{"compound": "orthorhombic cesium lead bromide", "space_group": "Pnma", "system": "-0.8% uniaxial strain parallel to [010]", "method": "hybrid DFT (HSE06)", "photon energy at which the absorption coefficient reaches 10 μm⁻¹ [eV]": 4.641, "reflectivity R(λ = 589 nm) [%]": 11.47, "refractive index n (λ = 589 nm)": 2.024, "extinction coefficient at 589 nm": 0.000, "refractive index n (λ = 193 nm)": 1.785, "extinction coefficient at 193 nm": 1.514}